Simulation summary

HSE06 + SOC run on high-temperature monoclinic BiPO4, hole transport finished: thermoelectric power (TEP) at 900 K with doping of 1e+18 per cubic centimetre = 723 μV/K, thermoelectric power (TEP) at 900 K with doping of 1e+19 per cubic centimetre = 525 μV/K, thermoelectric power (TEP) at 900 K with doping of 1e+20 per cubic centimetre = 330 μV/K, thermoelectric power (TEP) at 900 K with doping of 1e+21 per cubic centimetre = 164 μV/K
r2SCAN + SOC run on strontium scandium iridium oxide (Sr3ScIrO6) (R-3c), hole transport (remark: The holes are so heavy that they may hop rather than move in bands, which the calculation assumes) finished: thermoelectric power (TEP) at 900 K with doping of 1e+18 per cubic centimetre = 812 μV/K, thermoelectric power (TEP) at 900 K with doping of 1e+19 per cubic centimetre = 614 μV/K, thermoelectric power (TEP) at 900 K with doping of 1e+20 per cubic centimetre = 415 μV/K, thermoelectric power (TEP) at 900 K with doping of 1e+21 per cubic centimetre = 212 μV/K
r2SCAN + SOC run on gallium telluride (Ga2Te5) (Cmc21), electrons in the conduction band (remark: The undoped crystal's own electrons and holes change the coefficient by 10 μV/K or more up to 10¹⁹ per cm³ at 900 K, and the second set's often at heavier doping and lower temperature too. Those values hang on the gap, and on giving electrons and holes the same relaxation time. r2SCAN usually makes a gap too narrow. HSE06 gives these bands a gap of 1.12 eV) finished: thermoelectric power (TEP) at 900 K with doping of 1e+18 per cubic centimetre = -332 μV/K, thermoelectric power (TEP) at 900 K with doping of 1e+19 per cubic centimetre = -444 μV/K, thermoelectric power (TEP) at 900 K with doping of 1e+20 per cubic centimetre = -257 μV/K, thermoelectric power (TEP) at 900 K with doping of 1e+21 per cubic centimetre = -74 μV/K
HSE06 + SOC run on strontium magnesium arsenide (SrMg2As2) (P-3m1), hole transport finished: thermoelectric power (TEP) at 900 K with doping of 1e+18 per cubic centimetre = 644 μV/K, thermoelectric power (TEP) at 900 K with doping of 1e+19 per cubic centimetre = 446 μV/K, thermoelectric power (TEP) at 900 K with doping of 1e+20 per cubic centimetre = 257 μV/K, thermoelectric power (TEP) at 900 K with doping of 1e+21 per cubic centimetre = 114 μV/K